When SrB6 [Pm-3m] is calculated with r2SCAN, the VRH shear modulus G is 119.7 GPa, the VRH-averaged elastic modulus E is 284.9 GPa, the elastic stiffness coefficient c11 is 433.1 GPa, the elastic stiffness coefficient c12 is 13.44 GPa, the elastic stiffness coefficient c44 is 80.69 GPa and the Hill-averaged Poisson ratio is 0.190.
When CoAu2Ag [Pmm2] is calculated with EAM (force field), the VRH shear modulus G is 37.43 GPa, the VRH-averaged elastic modulus E is 104.2 GPa, the Hill-averaged Poisson ratio is 0.392, the longitudinal wave velocity of the polycrystalline aggregate is 3.742 km/s, the vt (polycrystal) is 1.580 km/s and the Debye temperature derived from elastic moduli is 213.2 K.